First-principles data

With r2SCAN meta-GGA, we obtain for As on Ga's site at the Ga core of the perfect 60° dislocation in GaP in F-43m (Burgers vector 1/2⟨110⟩, line along ⟨110⟩, glide plane (111), core structure: glide set, with a 5/7 ring and a single period, one defect per 15.4 Å of line) a nearest-neighbor distance of As in bulk, q = +1 of 2.44 angstrom, a Löwdin charge of As in the bulk, charge state +1 of 0.32 e and a m_Hirshfeld(As) in the bulk, q = +1 of 0.10 μ_B.